Mg2SiO4 in P-3m1, -1.5% uniaxial strain along [1-100] by DFT-HSE06 => calculated band gap 6.68 eV; vs observed: unstrained Mg2SiO4 (forsterite, Pnma): band gap = 7.8 eV